First-principles data

Within DFT-r2SCAN, V substituting for Cr in CrWCN in Pmm2 (12.5% V) is found to have an a-axis length of 2.739 angstrom, a lattice parameter b of 2.812 angstrom, a lattice parameter c of 4.838 angstrom, an avg. dopant–NN distance (6 neighbors) of 2.112 angstrom and a volume change per atom of 0.415 %. Bi<sub>Se</sub> in a sheet of PtSSe (1 in 12) was studied in DFT-PBEsol, where its a-axis length equals 3.621 angstrom, its thickness between the outermost atoms equals 2.957 angstrom, its avg. dopant–NN distance (3 neighbors) equals 2.717 angstrom and its relative variation of the area per atom equals 0.359 %.